1. Ta$_{3}$WSi$_{2}$(110) surface [No. 42]: DFT-r2SCAN work function 4.02 eV
2. CaAl$_{2}$SiN$_{4}$(0001) surface [No. 152]: DFT-r2SCAN (remark: may be polar) surface energy 2.78 J/m2
3. OsTe$_{2}$ [No. 58]: DFT-HSE06 calculated band gap 1.13 eV
4. Sr$_{2}$CdGe$_{3}$(PO$_{4}$)$_{6}$ [No. 15]: r²SCANh density 4.16 g/cm³, energy above competing phases 14 meV/atom
5. HfTaB$_{4}$ [No. 166]: DFT-r2SCAN bulk modulus 274 GPa
6. Sr$_{3}$Cu$_{2}$Al$_{2}$O$_{5}$Se$_{2}$ [No. 139]: DFT-r2SCAN formation energy -2.44 eV/atom
7. CaGeAs [No. 11]: r²SCAN+rVV10 density 3.93 g/cm³, cohesive energy 3.87 eV/atom, states at Fermi level 0.054 per eV per atom
8. Ge$_{3}$N$_{4}$ [No. 220]: DFT-HSE06 calculated band gap 3.35 eV
9. Tl$_{13}$Sb$_{5}$O$_{2}$(001) surface [No. 2]: DFT-r2SCAN (remark: on the second side of (001), with the saddle 0.26 eV below the gas) barrier to splitting gaseous H2O in r2SCAN 0.00 eV
10. Cs$_{3}$Ga$_{13}$As$_{10}$ [No. 148]: r²SCAN+rVV10 energy above competing phases 28 meV/atom, cohesive energy 3.20 eV/atom
11. ScHf$_{2}$N [No. 166]: DFT-r2SCAN formation energy -1.08 eV/atom
12. BiGaHf$_{2}$Ti$_{4}$O$_{16}$ [No. 3]: r²SCAN+rVV10 volume 10.9 Å³/atom
13. Mn$_{2}$Ga$_{5}$(210) surface [No. 127]: DFT-r2SCAN surface energy 0.98 J/m2
14. NiFeHfTi$_{2}$Mo$_{17}$S$_{39}$(001) surface [No. 1]: RPBE (remark: relaxed again to a volume 13% larger than its try's) adsorption energy of H by RPBE -0.18 eV, adsorption energy of OH by RPBE 0.00 eV, adsorption energy of H less that of OH by RPBE -0.18 eV
15. BiZn$_{7}$O$_{3}$F$_{13}$ [No. 4]: r²SCAN+rVV10 formation energy -2.33 eV/atom
16. Pt$_{3}$Cu$_{4}$Be$_{16}$Ge [No. 215]: DFT-r2SCAN magnetic moment 0.00 μB/atom
17. Bi$_{2}$O$_{2}$(SO$_{3}$) [No. 1], ISPIN = 1: DFT-r2SCAN volume 14.2 Å³/atom
18. cubic perovskite SrZrO$_{3}$: DFT-r2SCAN calculated least direct gap 4.21 eV
19. SrAg$_{3}$Au$_{2}$ [No. 129]: r²SCAN+rVV10 density 9.87 g/cm³, cohesive energy 3.32 eV/atom, states at Fermi level 0.322 per eV per atom
20. LiVO$_{2}$(OH)$_{2}$ [No. 4]: DFT-r2SCAN magnetic moment 0.00 μB/atom
21. Li$_{2}$Cr$_{2}$O$_{7}$(0001) surface [No. 147]: HSE06, as a correction to r²SCAN+rVV10 ionisation energy by HSE06 10.54 eV, electron affinity by HSE06 at the most stable face 7.22 eV
22. Sc$_{2}$CoNi$_{2}$Si [No. 63]: DFT-r2SCAN density 6.05 g/cm³, energy above competing phases 15 meV/atom, cohesive energy 5.10 eV/atom, states at Fermi level 0.57 per eV per atom
23. Te [No. 166]: r²SCAN+D4 magnetic moment 0.00 μB/atom
24. HfTi$_{2}$C [No. 65]: DFT-r2SCAN formation energy -0.50 eV/atom
25. LuNi$_{3}$B$_{2}$ [No. 65]: DFT-r2SCAN shear modulus 110 GPa, Young's modulus 282 GPa
26. Fe4CoAs4 [I4/m], double counting: fixed, kelvin: 600: r²SCAN+DMFT at 600 K with a fixed double counting magnetic ions' share of the states at the poorer edge of the gap by DMFT, taken as 0 if there is no gap or a wide band sets it 0.00 %
27. K$_{6}$Bi$_{2}$O [No. 38]: r²SCAN+rVV10 bulk modulus 14 GPa
28. TiCoGe$_{2}$ [No. 55]: DFT-r2SCAN volume 13.9 Å³/atom
29. KHf$_{12}$B$_{16}$Bi$_{7}$ [No. 6]: r²SCAN+rVV10 formation energy -0.77 eV/atom
30. GdCu$_{18}$In$_{9}$Ga$_{8}$O$_{36}$ [No. 1]: DFT-r2SCAN volume 12.5 Å³/atom
31. Mo$_{26}$Sb [No. 166]: DFT-r2SCAN density 10.06 g/cm³, energy above competing phases 148 meV/atom, cohesive energy 5.37 eV/atom, states at Fermi level 0.61 per eV per atom
32. Ba$_{2}$TaAs$_{3}$ [No. 62]: r²SCAN+rVV10 bulk modulus 42 GPa